Calculated properties

* thermal ALD of Ni2Al3 on Al-terminated Ni2Al3(10-11) from Ni(acac)2, then Al(N(CH3)2)3, then H2, doses: 10 Pa for 2 s then 100 Pa for 10 s then 100 Pa for 10 s, with 5 s purges, acac: acetylacetonate: a mean-field microkinetic model on rev-vdW-DF2 (worse than guessing on published processes) (remark: this model missed its lab check; the precursor already loosens a ligand as it lands; the model has no sink for the precursor's carbon, so any that stays limits growth; saturation is unsure, as dense layers rebuild the surface; no growth of Ni2Al3, with solid C favoured; that may be false, as this functional puts deposition too far uphill; not yet steady) net GPC (Al, 300 °C) 0.010 atoms/nm², net GPC (Ni, 300 °C) 0.00 atoms/nm²
* thermal ALD of CuAl2 on Al/Cu-terminated θ-CuAl2(101) from Cu(P(CH3)3)Cp, then Al(CH3)3, doses: 10 Pa for 2 s then 100 Pa for 10 s, with 5 s purges: a mean-field microkinetic model on RPBE//rev-vdW-DF2 (worse than guessing on published processes) (remark: this model missed its lab check; the precursor already loosens a ligand as it lands; the model has no sink for the precursor's carbon, so any that stays limits growth; saturation is unsure, as dense layers rebuild the surface; self-limited growth, off the film's composition; the amount may depend on the film's assumed reach) net GPC (Al, 300 °C) 3.2 atoms/nm², net GPC (Cu, 300 °C) 7.1 atoms/nm²